Calculated properties

r2SCAN meta-GGA gives Nb-doped α-Ga2O3 (R-3c) with 3.12% of the Ga sites substituted (1.3×10²¹ cm⁻³) (neutral dopants in a periodic supercell, undoped r2SCAN lattice parameters, without SOC) (remark: the same calculation in HSE06 missed its lab check; dopant states pin the Fermi level, so the carrier count is an estimate) an optical effective mass along c (undoped host with as many electrons in rigid bands) of 0.308 m_e and an optical effective mass perpendicular to c (undoped host with as many electrons in rigid bands) of 0.299 m_e.

HSE06 on r²SCAN geometries predicts that P-4m2 GaAlAs2 with 6.8×10²⁰ Zn atoms/cm³ occupying 6.25% of the Ga positions (ordered-alloy model without spin-orbit coupling, periodic arrangement of neutral dopant atoms, undoped bulk r2SCAN cell dimensions) (remark: this method missed its lab check) has an optical effective mass along c (undoped host with as many holes in rigid bands) of 0.467 m_e and an optical effective mass perpendicular to c (undoped host with as many holes in rigid bands) of 0.471 m_e.